First-principles data

According to r2SCAN+U, triclinic Cs₄Fe₃O₆(O₂)₃ (space group No. 2) has a calculated band gap of 0.0 eV.